Computed values

## TaNb3As2Bi2 (Pmm2), +3% uniaxial strain along [001]
DFT (LDA) results
E(ε) − E(0): 6.605 meV per atom
stress along the uniaxial loading direction (positive for tension): 3.494 GPa

## ordered W0.5Mo0.5SeTe (P-6m2, hexagonal), +0.75% uniaxial deformation along [1-100]
rVV10 results
E(ε) − E(0): 0.551 meV per atom
stress along the uniaxial loading direction (positive for tension): 0.975 GPa

## TiVO4 (Cmmm, orthorhombic), +2.4% biaxial (100) strain at constant perpendicular cell length
PET-OMat-S (machine-learned potential) results
E(ε) − E(0): 20.79 meV per atom
mean biaxial stress (tension positive): 12.37 GPa

## Zr2O3S (Pmm2, orthorhombic), +1% (001) biaxial strain
PET-OMat-S (machine-learned potential) results
E(ε) − E(0): 2.162 meV per atom
mean biaxial stress (tension positive): 2.046 GPa

## LiInHf2O6 (R3, rhombohedral), +2% [0001] uniaxial strain, lateral dimensions fixed
DFT-PBEsol results
E(ε) − E(0): 2.180 meV per atom
stress along the uniaxial loading direction (positive for tension): 3.263 GPa

## MgZn5O6 (P-4m2), -1.5% uniaxial strain along [100]
PET-OMAD-S (machine-learned potential) results
E(ε) − E(0): 0.986 meV per atom
stress along the uniaxial loading direction (positive for tension): -1.772 GPa

## Nb2O5 (Pbam, orthorhombic), +0.75% (001) biaxial strain
DFT-PBE results
E(ε) − E(0): 0.412 meV per atom
mean biaxial stress (tension positive): 0.497 GPa

## Ag2Cu3NiSn2 (Pm, monoclinic), -1.5% (100) biaxial strain
DFT-PBE results
remark: doubtful
E(ε) − E(0): 2.648 meV per atom

## Cu3VO4 (I-42m), +2% uniaxial strain along [100]
DFT-PBE results
E(ε) − E(0): 0.257 meV per atom
stress along the uniaxial loading direction (positive for tension): 0.361 GPa

## IrCu3Al8 (C222, orthorhombic), -3% (010) biaxial strain
DFT (r2SCAN) results
remark: doubtful
E(ε) − E(0): 21.23 meV per atom

## WMo2AlN4 (Cm), +1.5% biaxial strain in the (001) plane
MACE-MPA-0 (machine-learned potential) results
E(ε) − E(0): 3.534 meV per atom
mean biaxial stress (tension positive): 3.209 GPa

## wurtzite GaP (P6_3mc, hexagonal), +3% (0001) biaxial strain
DFT-PBEsol results
E(ε) − E(0): 21.30 meV per atom
mean biaxial stress (tension positive): 5.191 GPa

## TaNb5N6 (P-62m, hexagonal), +1.6% (0001) biaxial strain
CHGNet 0.3.0 (machine-learned potential) results
E(ε) − E(0): 2.498 meV per atom
mean biaxial stress (tension positive): 2.363 GPa

## KCrSe2 (R-3m, rhombohedral), +1% (0001) biaxial strain
MACE-MPA-0 (machine-learned potential) results
E(ε) − E(0): 1.434 meV per atom
mean biaxial stress (tension positive): 0.950 GPa

## Sr2TiSnO6 (Fm-3m), +3% uniaxial strain along [110]
rigid-ion Morse (force field) results
E(ε) − E(0): 8.161 meV per atom
stress along the uniaxial loading direction (positive for tension): 6.753 GPa

## LuAuGe (P6_3mc, hexagonal), -0.5% uniaxial deformation along [0001]
MACE-MPA-0 (machine-learned potential) results
E(ε) − E(0): 0.119 meV per atom
stress along the uniaxial loading direction (positive for tension): -0.369 GPa

## β-Ga2O3 (C2/m, monoclinic), +2% uniaxial deformation along [010]
PET-OMAD-S (machine-learned potential) results
E(ε) − E(0): 3.257 meV per atom
stress along the uniaxial loading direction (positive for tension): 4.840 GPa

## hexagonal-diamond Ge (P63/mmc), +1% uniaxial strain along [11-20]
GFN1-xTB (tight binding) results
E(ε) − E(0): 0.640 meV per atom
stress along the uniaxial loading direction (positive for tension): 0.857 GPa

## ZrO2 (P4_2/nmc, tetragonal), +2% [001] uniaxial strain, lateral dimensions fixed
rigid-ion Morse (force field) results
remark: doubtful
E(ε) − E(0): 8.929 meV per atom
stress along the uniaxial loading direction (positive for tension): 12.79 GPa

## TiTaSi4 (F222, orthorhombic), +1% (010) biaxial strain
PET-OMat-S (machine-learned potential) results
E(ε) − E(0): 3.750 meV per atom
mean biaxial stress (tension positive): 4.074 GPa

## ordered Zr0.5Ti0.5S2 (P-3m1, trigonal), +3% biaxial (0001) strain at constant perpendicular cell length
PBE+D3(BJ) results
E(ε) − E(0): 16.25 meV per atom
mean biaxial stress (tension positive): 4.530 GPa

## HfZrSe3Te, sheet, -0.5% biaxial strain in its plane
DFT-PBEsol results
E(ε) − E(0): 0.567 meV per atom
mean normal membrane stress (tension positive): -0.351 N/m

## tetragonal WO3 (P4/nmm, tetragonal), -1.5% (001) biaxial strain
PET-OMat-S (machine-learned potential) results
E(ε) − E(0): 9.622 meV per atom
mean biaxial stress (tension positive): -7.171 GPa

## ordered Mg2Ge0.5Si0.5O4 (P3m1, trigonal), +3% (0001) biaxial strain
DFT (LDA) results
E(ε) − E(0): 12.75 meV per atom
mean biaxial stress (tension positive): 6.148 GPa

## HAlO2 (Cmc2_1, orthorhombic), +1.6% (010) biaxial strain
PBE+D3(BJ) results
E(ε) − E(0): 4.361 meV per atom
mean biaxial stress (tension positive): 5.790 GPa

## ordered W0.75Mo0.25Ge0.25Si1.75 (Pm, monoclinic), -3% (010) biaxial strain
PET-OMat-S (machine-learned potential) results
E(ε) − E(0): 45.12 meV per atom
mean biaxial stress (tension positive): -18.69 GPa

## ordered In0.125Ga0.5Al0.375N (Cm, monoclinic), +3% [001] uniaxial strain, lateral dimensions fixed
DFT-PBE results
E(ε) − E(0): 9.910 meV per atom
stress along the uniaxial loading direction (positive for tension): 8.960 GPa

## Zn4GeSi3N8 (P-4), -0.8% biaxial strain in the (110) plane
DFT (r2SCAN) results
E(ε) − E(0): 1.973 meV per atom
mean biaxial stress (tension positive): -3.562 GPa

## ordered SnSe1.25S0.75 (Cm, monoclinic), +0.5% uniaxial deformation along [100]
PET-OMat-S+D3(BJ) (machine-learned potential) results
E(ε) − E(0): 0.130 meV per atom
stress along the uniaxial loading direction (positive for tension): 0.327 GPa

## AgO4I (I-42m), +2.4% biaxial strain in the (001) plane, other dimensions held
PBE+D3 results
E(ε) − E(0): 5.826 meV per atom
mean biaxial stress (tension positive): 2.183 GPa

## WMoSSe3 (Cm), +3.6% shear strain between [010] and [100]
GFN1-xTB (tight binding) results
E(ε) − E(0): 1.380 meV per atom
τ: 0.666 GPa

## zinc blende CdSe (F-43m, cubic), -0.5% uniaxial deformation along [110]
rVV10 results
E(ε) − E(0): 0.116 meV per atom
stress along the uniaxial loading direction (positive for tension): -0.190 GPa